Computed values

With r²SCAN with HSE06 band edges, we obtain for B at the Sr position in cubic perovskite SrTiO3 (remark: this method missed its lab check) a maximum stable charge state of 1 e and a lowest stable charge state of 0.00 e.

Calculations on a Zn atom (bonded to 4 O; 2.62 Å from the defect) at interstitial H (charge +1; as a hydroxyl; nearest metals Ga at 2.5 Å, Zn at 2.6 Å, Zn at 2.7 Å, In at 2.7 Å and Zn at 3.1 Å) in amorphous InGaZnO4 with HSE06 on r²SCAN geometries (remark: such values missed their lab check; a learned potential made the glass) yield an electric quadrupole interaction constant C_Q(⁶⁷Zn) of 30.2 MHz.

Calculations on the reaction O-H* + B2H6 → O-BH2* + BH3* + H2 (with further changes of bonds) on methylated amorphous SiO2 (a model of SiOCH), with 2.8 Si-CH3 and 1.4 OH per nm² (1.45 nm² cell) with HSE06-D3(BJ)//r²SCAN+rVV10 (remark: not checked against measurements; one patch of a glass that a learned potential made; the slab may have a lower form) yield a reaction energy from the separated reactants to the separated products, with the surface annealed of 0.25 eV.

Calculations on interstitial O at the Σ5 (310)[001] symmetric tilt grain boundary in fluorite CoSi2 (most stable site, one solute atom per 0.89 nm²) with r²SCAN yield a distance from the O solute to the nearest Si atom of 1.71 Å, a net Bader charge of the O solute of -1.79 e and a Voronoi polyhedral volume of the O solute atom of 12.6 Å³.

With B3LYP-D4/C-PCM, we obtain for the second transition state in the aqueous cleavage of the Ge-O bond of Ge(OH)3-OH by HCl (3 further explicit waters, etchant at 1 mol/L, its parts already together, associative path; at this point: H transfer) a germanium–oxygen separation along the bond to the leaving group of 1.911 Å and an imaginary frequency magnitude of 559 cm⁻¹.

Calculations on the reaction C6H6* → cyclo[CCHCHCHCHCH]* + H* on Mo/N-terminated β-Mo2N(001) with harmonic transition-state theory on optB88-vdW//rev-vdW-DF2 (remark: the same calculation in rev-vdW-DF2 missed its lab check on barriers) yield a log10 of the rate constant of the forward reaction in s⁻¹ at 200 °C of 1.4, a log10 of the rate constant of the forward reaction in s⁻¹ at 300 °C of 3.4, a log10 of the rate constant of the forward reaction in s⁻¹ at 400 °C of 4.8, a log10 of the reverse rate constant in s⁻¹ at 300 °C, per site at unit coverages of 6.9 and a common logarithm of the reaction probability per molecule striking the surface from the gas at 300 °C of 0.0.

Calculations on the reaction Ir(CH2CHCH2)(CO)3* → Ir(CH2CHCH2)(CO)2* + CO* on Ir(111) with optB88-vdW//rev-vdW-DF2 (remark: the same calculation in rev-vdW-DF2 missed its lab check; a bond is so stretched that an adsorbate may be little more than its pieces; a ligand is bound by another atom than usual; it probably has a faster way to split) yield a forward activation barrier from the adsorbed reactant of 0.05 eV.

With HSE06 ΔSCF on r²SCAN geometries, we obtain for an In atom (with a share of the trapped electrons; neighbours O at 2.08, 2.24 and 2.26 Å; nearest metal In at 2.93 Å; 1.35 Å from the defect) at an O vacancy (charge 0; the missing O was bonded to 3 In; nearest metals In at 1.3 Å, In at 2.2 Å, In at 3.0 Å, Zn at 3.3 Å and In at 3.3 Å) in amorphous oxide with a metal composition of In:Ga:Zn = 5:1:6 (remark: not checked against measurements; a learned potential made the glass; includes a lasting rearrangement of the glass) an In 3d binding energy relative to the average for indium in the defect-free film of -0.41 eV.